Within HSE06 ΔSCF on r2SCAN+rVV10 geometries, a surface Ga atom (bonded to 4 O, and to N of the adsorbate; 1.8 Å below the adsorbate-free surface's top heavy atom) beside intact adsorbed Ti(NMe2)4 on bare amorphous InGaZnO4 (coverage 0.86 per nm²) (remark: its lab check passed, but had no case like this; one small patch, and a learned potential made the glass; at best metastable, as a reacted form is lower) is found to have an E_B(Ga 2p3/2) − E_B(substrate Ga 2p3/2) of -0.25 eV.